PBEsol on HSE06 geometries gives a F–Zr defect pair (F_O–Zr_Hf) in orthorhombic HfO2 (space group #29) (charge 0, spin 1/2, on the O site with 3 Hf at a mean 2.10 Å, about C1 symmetry, nucleus: Hf with 7 O at 2.05 to 2.23 Å, 3.38 Å from the atom with the most spin) (remark: hardly checked against measurements for such a metal; the electron may be partly the host's own; the isotropic part lacks core polarization) an isotropic ¹⁷⁷Hf hyperfine coupling a of 25.2 MHz and an axial ¹⁷⁷Hf hyperfine coupling b (A∥ = a + 2b) of -1.05 MHz.